AM05 run on Mg2CoAs2O8 [P-1] (remark: doubtful: it includes the strain energy of another functional's geometry) finished: formation enthalpy = -1.48 eV/atom
HSE run on Ba4Nb2O9 [P63/m] finished: formation enthalpy = -3.04 eV/atom